Computed values

The (11-20) surface of MgAu2AgAl2 [P-3m1] (9.0 Å film) was studied in DFT (PBEsol), where its workfunction equals 4.6 eV. Within PET-MAD-S 1.6 (machine-learned potential), Pt3AuZn2 [P4/mmm] is found to have a modulus of rigidity (Hill average) of 53.42 GPa, a Hill-averaged Young's modulus of 145.2 GPa, a C11 of 259.7 GPa, a C12 of 110.5 GPa, a C13 of 154.8 GPa and a C33 of 190.6 GPa. W3As5Br [C2/m] (closely spaced impurity pair) was studied in MACE-MPA-0 (machine-learned potential), where its defect pairing energy (negative when pairing is favourable) equals -0.322 eV. The (11-20) surface of VHf2TaC4 [R-3m] (7.9 Å film) was studied in r2SCAN meta-GGA, where its workfunction equals 3.7 eV. Within HSE06 hybrid DFT, a Pb substitutional on Ti (Pb_Ti) in TiAl2 [C2/m] (substitution level 1/18) is found to have a substitution energy E_sub of 3.9 eV. A neutral Mn-on-B antisite defect (Mn_B) in MnB2 [P6/mmm] (supercell of 24 atoms) was studied in DFT (PBEsol), where its mean radial displacement of the defect's first coordination shell (positive outward) equals 0.090 Å and its maximum displacement of a host atom from its unrelaxed position equals 0.284 Å. Ni2CuAl4 [Amm2] was studied in MS1, where its calculated band gap Eg equals 0.0 eV. Within DFT (PBEsol), Tl2CSe3 [C2/c] is found to have a heat of formation of 0.1 eV per atom.